Computed values

## D03 Fe₃Ga, compare: structure
RPBE against the same structure relaxed again results
energy in RPBE above the lower structure in its try's report: 50 meV per atom

## chalcopyrite BeCN2 (space group I-42d), compare: structure
RPBE against the same structure relaxed again results
energy in RPBE above the lower structure in its try's report: 164 meV per atom

## ThNi₂ (space group P6/mmm, No. 191), compare: structure
RPBE against the same structure results
energy in RPBE above the lower structure in its try's report: 18 meV per atom

## pyrite-type osmium ditelluride, compare: structure
RPBE against the same structure relaxed again results
energy in RPBE above the lower structure in its try's report: 20 meV per atom

## carbon dioxide phase V, compare: structure
RPBE against the same structure relaxed again results
energy in RPBE above the lower structure in its try's report: 671 meV per atom